DFT results

With DFT (r2SCAN), we obtain for Sc4As3P [Pm-3m] a calculated bandgap energy of 0.00 eV.